Q: What does LAK give for cubic WSi (P2$_1$3, #198)?
A: The E$_{form}$ is -0.1 eV per atom.

Q: What does r2SCAN meta-GGA give for tetragonal Ag$_2$CuAsTe$_4$ (I$\bar{4}$, #82) (+1% biaxial strain in the (110) plane)?
A: The volume is 30 A^3/atom.

Task: estimate the HSEsol result for tetragonal In$_2$B$_2$AsSb$_3$ (P$\bar{4}$m2, #115).
Answer: wavenumber of the lowest-lying optical phonon at the Brillouin zone centre (negative if imaginary) 30.94 1/cm

Q: What does WC give for monoclinic Al$_2$S$_3$ (Cc, #9)?
A: The volume is 21 A^3/atom.